Calculated properties

Calculations on cubic GaNNi3 [Pm-3m, #221] with DFT (r2SCAN) yield a density of 8.18 g/cm3, an E_compound − E_competing phases of 91 meV/atom and a Fermi-level density of states of 0.31 per eV per atom.
With DFT (r2SCAN), we obtain for the (111) surface of Co2FeAl [Fm-3m] a specific surface energy of 2.90 J/m2.
With DFT (r2SCAN), we obtain for monoclinic Cu3La4O12Rh [P21/c, #14] an enthalpy of formation of -2.29 eV/atom.
With hybrid DFT (HSE06), we obtain for triclinic O12STe2W [P-1, #2] a computed energy gap of 1.78 eV.